DFT results

Within r2SCAN+rVV10//rev-vdW-DF2, the elementary step CCHCHCHCC* → CCHCHCHC* + C* on Al3Sc(111) with mixed Al/Sc termination (remark: the same calculation in rev-vdW-DF2 missed its lab check) is found to have an Ea from the adsorbed reactant of 0.59 eV.

The reaction Mo(CO)6 → Mo(CO)5* + CO at a full inhibitor layer of 1,3-dimethylimidazol-2-ylidene (bound by IMe → IMe*; 0.9 per nm²) on amorphous Al2O3 surface with an OH density of 7.2 nm⁻² (10 Pa gas pressure, 1.11 nm² cell) was studied in transition-state theory on optB88-vdW//r2SCAN+rVV10 (remark: not checked against measurements; one patch of a glass that a learned potential made; the slab has a lower form; with estimated vibrations), where its log10 of the site-normalized net reaction rate in s⁻¹ at 150 °C, with competing channels neglected equals -1.1, its log10 of the site-normalized net reaction rate in s⁻¹ at 250 °C, with competing channels neglected equals -0.9 and its log10 of the site-normalized net reaction rate in s⁻¹ at 350 °C, with competing channels neglected equals -0.7.

O_i defect in amorphous In-Ga-Zn oxide, cation ratio In:Ga:Zn = 2:1:1 (charge 0, as a peroxide ion, with O bonded to In at 2.25 Å, In at 2.27 Å, In at 2.28 Å, and O bonded to In at 2.15 Å, In at 2.59 Å) was studied in r²SCAN (remark: a learned potential made the glass), where its bond distance R_O–O equals 1.541 Å, its harmonic wavenumber of the highest localised defect vibration (host immobilised) equals 783 cm^-1 and its ⟨q_Bader⟩ of those O atoms equals -0.73 e.

Si–Ge bond cleavage in SiHF2-GeH3 (a cluster model of SiGe) by HF in aqueous solution (plus 3 explicit H2O, etchant conc. 1 M, proceeding associatively) was studied in ωB97M-V/SMD//B3LYP-D4 (remark: this method missed its lab check; in ωB97M-V/SMD it lies below a neighboring minimum, so is no barrier from that side), where its Gibbs free energy of the first transition state (Si-F bond formation and H transfer) relative to the separated reactants at 25 °C equals 25.7 kJ mol⁻¹.

The reaction HfCl2* + 2 F* → Hf vacancy + HfF2Cl2(g) at a top Hf atom (originally bonded to 6 F) on amorphous HfOF2 (a-HfOF2) (1.39 nm² slab cell) was studied in RPBE//r2SCAN+rVV10 (remark: not checked against measurements; one site of one small amorphous model), where its E_des(etch product) equals 0.21 eV.

Within PW6B95-D3(BJ)//ωB97X-D3(BJ), the gas-phase protolysis RuCp2 + HCl → RuCpCl + CpH (remark: the same calculation in ωB97M-V missed its lab check on activation energies; the saddle lies below the separated products) is found to have an activation enthalpy at 298 K relative to the separated reactants on the singlet surface of 147.2 kJ mol⁻¹.

CH3I* → CH3* + I* on the Al-terminated Al3Ta(110) surface was studied in optB88-vdW//rev-vdW-DF2 (remark: not checked against measurements), where its ΔE_rxn (species adsorbed separately) equals -1.69 eV.

Within ωB97M-V//ωB97X-D3(BJ), the gas-phase dissociation SnF2(NH2)2⁻ → SnF(NH2)2⁻ + F (remark: not checked against measurements) is found to have a reaction energy for dissociation at 0 K of 3.46 eV.

a Si dangling bond with mixed back-bonding (two O, one Si) near SiO2-covered Si(111) (1.4 Å into the amorphous SiO2 from interface 1, total charge 0, reaction: Si• + NH3 → Si-NH2 + H) was studied in HSE (remark: one path at one site in one model; the released atom ends up bonded, not free; an end point may not be fully relaxed; more than one step, with one saddle converged; the path dips below its end; not checked against measurements), where its reverse barrier equals 0.96 eV.

an isolated pair of neutral H and As atoms (lowest electronic state found, head-on collision, by centre-of-mass energy) was studied in scalar-relativistic PBE0 (remark: not checked against measurements), where its distance of closest approach at 1 eV equals 1.074 Å, its distance of closest approach at 3 eV equals 1.007 Å, its distance of closest approach at 10 eV equals 0.865 Å, its distance of closest approach at 30 eV equals 0.681 Å, its distance of closest approach at 100 eV equals 0.4544 Å and its distance of closest approach at 300 eV equals 0.2919 Å.

wurtzite Al0.67Sc0.33N with B on 16.7% of the cation sites ((0001) film at +2% biaxial strain, one quasi-random Al24Sc16B8N48 cell) was studied in r2SCAN+rVV10, where its effective CN of Al equals 3.9, its mean Al bond length equals 1.906 Å, its effective CN of Sc equals 4.2, its mean Sc bond length equals 2.115 Å, its effective CN of B equals 2.9 and its mean B bond length equals 1.506 Å.

vacancy-compensated Be-doped HfO2 (monoclinic, P21/c) with 9.38% Be on cation sites and 4.69% vacancies on O sites (fully relaxed, single Hf29Be3O61 SQS) was studied in HSE06 on r2SCAN+rVV10 geometries (remark: not checked against measurements; the polar phase is strongly distorted; a more distorted form of the stress-free polar phase is lower), where its highest occupied electronic level measured from that of the polar Pca2_1 structure, with energies lined up at the anions equals 0.06 eV and its conduction-band offset relative to the polar Pca21 phase (anion-aligned) equals -0.45 eV.

A surface Ga atom (bonded to 3 O, and to O of the adsorbate; 1.1 Å below the adsorbate-free surface's top heavy atom) beside the adsorbed product of the step O-GaMe2* + H2O → O-GaMe(OH)* + CH4 (earlier: GaMe3 binds at O-H and loses Me as CH4) on OH-terminated amorphous InGaZnO4 (6.9 OH nm⁻²) (surface coverage 0.86 nm⁻²) was studied in PBEsol ΔSCF on r2SCAN+rVV10 geometries (remark: its lab check passed, but had no case like this; one small patch, and a learned potential made the glass; the surface is metastable, as it has a lower form; the product may have lower forms), where its Ga 2p3/2 relative binding energy (substrate line set to zero) equals 0.79 eV.

Within GGA-PBEsol, zincite (zinc(II) oxide) is found to have a smallest eigenvalue of the on-site force-constant matrix of O of 12.1 eV/Å², an on-site IFC of O (intermediate axis) of 12.6 eV/Å² and an on-site force constant of O along the stiffest direction of 12.6 eV/Å².

Within r²SCAN, an O atom (bonded to 4 Ga; to 3 Ga without the defect; 3.76 Å from the defect) at interstitial H (charge -1; as a hydroxyl; nearest metals Ga at 2.2 Å, Ga at 2.7 Å, Ga at 3.0 Å, Ga at 3.2 Å and Ga at 3.3 Å) in am-Ga2O3 (remark: such values missed their lab check; a learned potential made the glass; metals trap two of the electrons, and in HSE06 such forms are almost never as stable as charge +1; includes a lasting rearrangement of the glass) is found to have a C_Q(¹⁷O) of -3.90 MHz and an asymmetry parameter of the nuclear quadrupole interaction of 0.82.

Within GGA-PBEsol, Cl impurity at the Σ9 (114)[1-10] symmetric tilt grain boundary in body-centered cubic Mo (area per solute atom of 0.84 nm²) (remark: only its sign in r2SCAN was checked against measurements) is found to have an effect of solute on work of separation, per solute atom, Rice-Wang (positive = cohesion-enhancing, negative = embrittling), ground-state solute site on either fracture surface of -3.58 eV.